Computed values

compound & system & theory & remark & result \\
\hline
the reaction CCCCC* → CCC* + C2* on Si-terminated tetragonal MoSi2(112) & - & harmonic transition-state theory on optB88-vdW//rev-vdW-DF2 & the same calculation in rev-vdW-DF2 missed its lab check on barriers; the surface itself rearranges & log10(k_f/s⁻¹) at 200 °C -6.9; log10(k_f/s⁻¹) at 300 °C -3.3; log10(k_f/s⁻¹) at 400 °C -0.8; log10 of the reverse rate coefficient in s⁻¹ per surface site at 300 °C, for unit coverages of the reacting species 1.7 \\
the reaction CH3C(O)CHCHCHCH* → CH2C(O)CHCHCHCH* + H* on Ir(211) & - & harmonic transition-state theory on r2SCAN+rVV10//rev-vdW-DF2 & the same calculation in rev-vdW-DF2 missed its lab check on barriers & log10(k_f/s⁻¹) at 200 °C 10.2; log10(k_f/s⁻¹) at 300 °C 10.6; log10(k_f/s⁻¹) at 400 °C 10.9; log10 of the reverse rate coefficient in s⁻¹ per surface site at 300 °C, for unit coverages of the reacting species 2.9 \\
reaction Zn(N(CH3)2)(C2H5)* → Zn(C2H5)* + N(CH3)2* on Mo(110) & - & harmonic transition-state theory on r2SCAN+rVV10//rev-vdW-DF2 & the same calculation in rev-vdW-DF2 missed its lab check on barriers; only an estimate, as no saddle converged & log10(k_f/s⁻¹) at 200 °C 10.7; log10(k_f/s⁻¹) at 300 °C 10.9; log10(k_f/s⁻¹) at 400 °C 11.1; log10 of the reverse rate coefficient in s⁻¹ per surface site at 300 °C, for unit coverages of the reacting species 7.1; common logarithm of the reaction probability per molecule striking the surface from the gas at 300 °C 0.0 \\
reaction Al(CH3CH(CH2)CH3)3* → Al(CH3CH(CH2)CH3)2* + CH3CH(CH2)CH3* on Al-terminated θ-CuAl2(001) precovered with 1.6 acac per nm² & 1.83 nm² cell, acac: acetylacetonate & harmonic transition-state theory on optB88-vdW//rev-vdW-DF2 & the same calculation in rev-vdW-DF2 missed its lab check on clean surfaces' barriers; only an estimate, as no saddle converged; may be too fast, as any rise to the separated fragments isn't counted & log10(k_f/s⁻¹) at 200 °C 9.1; log10(k_f/s⁻¹) at 300 °C 9.7; log10(k_f/s⁻¹) at 400 °C 10.2; log₁₀ of the reaction probability per gas-surface collision at 300 °C, without blocking by the layer -0.7 \\